DFT results

According to r²SCAN, the Zr-Pd-Au compound Zr4PdAu in P4/mmm has a density of states within about 0.4 eV of the Fermi level of 0.593 states/eV per atom, a shear modulus (Hill average) of 48.69 GPa, a Young's modulus (Hill average) of 129.7 GPa, an elastic constant C11 of 206.3 GPa, an elastic constant C12 of 75.55 GPa and an elastic constant C13 of 112.5 GPa.
At the r2SCAN+SOC level, a H_i^{0} center in tantalum molybdenum silicide Ta3MoSi2 in Fmm2 (36-atom cell) shows a density of states within about 0.4 eV of the Fermi level of 0.595 states/eV per atom.
At the r²SCAN level, a V_Zr^{0} center in yttrium scandium zirconium antimonide YSc2ZrSb2 in I4mm (30-atom cell) shows a density of states within about 0.4 eV of the Fermi level of 0.987 states/eV per atom.
According to GGA-PBEsol, Sc substituting for Lu in LuCo3B2 in P6/mmm (1 in 6) has a density of states within about 0.4 eV of the Fermi level of 0.626 states/eV per atom.
According to HSE12s, a V_Sr^{0} center in strontium titanium gallium oxide Sr2TiGaO6 in Fm-3m (30-atom cell) has a density of states within about 0.4 eV of the Fermi level of 0.540 states/eV per atom.
At the MS0 level, a V_Bi^{0} center in Ca-Ga-Bi compound Ca2GaBi4 in I4/mmm (28-atom cell) shows a density of states within about 0.4 eV of the Fermi level of 0.399 states/eV per atom.
According to GGA-PBEsol, the Zr-Ti-Fe compound ZrTi2Fe3 in P4/mmm (remark: doubtful) has a density of states within about 0.4 eV of the Fermi level of 0.553 states/eV per atom.
At the r2SCAN+D3(BJ) level, a V_Cu^{0} center in Mg-Sc-Pt-Cu compound MgScPtCu in F-43m (32-atom cell) shows a density of states within about 0.4 eV of the Fermi level of 0.548 states/eV per atom.
According to optB88-vdW, a Zr_Nb center in niobium sulfide Nb3S4 in P63/m (1 in 12) has a density of states within about 0.4 eV of the Fermi level of 0.378 states/eV per atom.
According to GGA-PBEsol, Fe substituting for Zn in Cu2ZnGaTe4 in I-42m (1 in 4) has a density of states within about 0.4 eV of the Fermi level of 0.446 states/eV per atom, a spin polarisation near the Fermi level of -0.39 %, a net spin moment of the cell of 2.764 μB and a largest spin moment on one atom of 2.817 μB.
At the HSE12 level, the hafnium tungsten palladium silicide HfW3Pd4Si4 in Pm shows a density of states within about 0.4 eV of the Fermi level of 0.291 states/eV per atom.
According to AM05, a neutral Ag-on-Pt antisite in Pt2AgSn4 in R-3m (28-atom cell) has a density of states within about 0.4 eV of the Fermi level of 0.364 states/eV per atom.
At the HSE level, a C_i^{0} center in tantalum aluminum germanide Ta6AlGe in Pm-3 (32-atom cell) shows a density of states within about 0.4 eV of the Fermi level of 0.731 states/eV per atom.
According to GGA-PBEsol, a Cl_C center (site 2 of 3) in titanium carbide Ti8C5 in R-3m (1 in 10) has a density of states within about 0.4 eV of the Fermi level of 0.476 states/eV per atom.
According to HSE, a Ru_In center (site 2 of 2) in Ti-In compound Ti2In5 in P4/mbm (1 in 20) has a density of states within about 0.4 eV of the Fermi level of 0.505 states/eV per atom.
According to GGA-PBEsol, the Mg-La-In compound Mg2La8In in C2/m has a density of states within about 0.4 eV of the Fermi level of 1.173 states/eV per atom, a shear modulus (Hill average) of 14.62 GPa, a Young's modulus (Hill average) of 38.44 GPa, a Poisson's ratio (Hill average) of 0.314, a longitudinal speed of sound in a polycrystal of 3.003 km/s and a transverse speed of sound in a polycrystal of 1.563 km/s.
At the HSE level, the tungsten titanium carbide WTiC2 in Pmm2 shows a density of states within about 0.4 eV of the Fermi level of 0.475 states/eV per atom.
According to r²SCAN, a Bi_Ta center in tantalum niobium molybdenum phosphide Ta2Nb2MoP5 in P-6m2 (1 in 6) has a density of states within about 0.4 eV of the Fermi level of 0.346 states/eV per atom.
According to DFT-LDA, ordered Sn0.25Ge0.3125Si0.4375 in Cm has a density of states within about 0.4 eV of the Fermi level of 0.086 states/eV per atom.
According to r²SCAN, a Sc_Ti center (next to 2 Co, 4 Cu and 8 Ti) in Ti-Co-Cu compound Ti2CoCu in P4mm (1 in 16) has a density of states within about 0.4 eV of the Fermi level of 0.804 states/eV per atom, a spin polarisation near the Fermi level of -25.73 %, a net spin moment of the cell of 10.26 μB and a largest spin moment on one atom of 1.564 μB.
At the GGA-PBEsol level, a Sc_i^{0} center in Sc4GeSe3 in I4/mmm (32-atom cell) shows a density of states within about 0.4 eV of the Fermi level of 0.459 states/eV per atom.
According to r²SCAN, a V_C^{0} center (site 3 of 7) in hafnium niobium titanium carbide Hf3Nb3TiC7 in Cm (42-atom cell) has a density of states within about 0.4 eV of the Fermi level of 0.209 states/eV per atom.
According to GGA-PBEsol, a K_Ca center in calcium copper oxide CaCu3O4 in Cmmm (1 in 4) has a density of states within about 0.4 eV of the Fermi level of 0.363 states/eV per atom, a spin polarisation near the Fermi level of 5.63 %, a net spin moment of the cell of 1.568 μB and a largest spin moment on one atom of 0.213 μB.
At the vdW-DF3-opt1 level, a V_Zn^{0} center (site 3 of 4) in Mg-Zn-Sn compound Mg3Zn8Sn in P3m1 (36-atom cell) shows a density of states within about 0.4 eV of the Fermi level of 0.326 states/eV per atom.